Computed values

r2SCAN gives Mg2ZrO4 (#12) a formation energy from the elements of -3.21 eV/atom.
r²SCAN+SOC gives HfIrRhSn (#119) a formation energy from the elements of -0.77 eV/atom.
LDA predicts that Ba3SrO8 (#69) (remark: doubtful: it includes the strain energy of another functional's geometry) has a formation energy from the elements of -2.29 eV/atom.
r2SCAN predicts that Mg4MnPd5 (#123) (remark: not the ground state) has a formation energy from the elements of -0.67 eV/atom.
r²SCAN+SOC gives IrRh2Al3 (#123) (remark: doubtful: it includes the strain energy of another functional's geometry) a formation energy from the elements of -1.11 eV/atom.
r²SCAN+rVV10 gives LaCuS2 (#156) a formation energy from the elements of -1.63 eV/atom.
PBEsol gives Pd2Sn (#189) a formation energy from the elements of -0.57 eV/atom.
MACE-MPA-0 (machine-learned potential) predicts that Mg3PdAl3SnGe (#174) has a formation energy from the elements of -0.31 eV/atom.
OFR2 predicts that ZrTa2WC4 (#160) (remark: doubtful: it includes the strain energy of another functional's geometry) has a formation energy from the elements of -0.61 eV/atom.
PBEsol predicts that B4AlP3As2 (#44) has a formation energy from the elements of -0.19 eV/atom.
PET-OMat-S (machine-learned potential) gives Ag2CdGeTe3S (#1) a formation energy from the elements of -0.22 eV/atom.
r2SCAN gives V4Cr3 (#8) a formation energy from the elements of 0.05 eV/atom.